DFT results

Compound, Space group, Case, Functional, Remark, Result
Ca3S2Te, P-3m1, -1.5% biaxial strain in the (0001) plane, r2SCAN meta-GGA, -, lowest optical phonon at the zone centre (negative if imaginary) 97.95 cm⁻¹; mean lattice thermal conductivity at 300 K 7.130 W/(m K); lattice thermal conductivity across the c axis at 300 K 7.664 W/(m K); lattice thermal conductivity along the c axis at 300 K 6.061 W/(m K); mean lattice thermal conductivity at 300 K with a single isotope of each element 7.391 W/(m K)
Ga3P2As, C222, -, GFN1-xTB (tight binding), -, volume 22.9 Å³ per atom
KMnSe2, I-4m2, -, BEEF-vdW, -, energy of formation -0.76 eV per atom
Al6SbAs5, Cm, -, TASK, -, theoretical band gap 0.49 eV
Zr3Au2Ga, P4/mmm, -, HSE06 hybrid DFT, without LO-TO splitting, top optical phonon 213 cm⁻¹
CsBa2TlI6, R3, -, r2SCAN meta-GGA, -, mean electron mass 1.36 electron masses
In2BiSbS2, Cm, -2% uniaxial strain along [010], HSE06+D3(BJ), -, theoretical band gap 1.27 eV
Hf2SiN, Immm, -, PET-OMat-S (machine-learned potential), -, energy of formation -0.47 eV per atom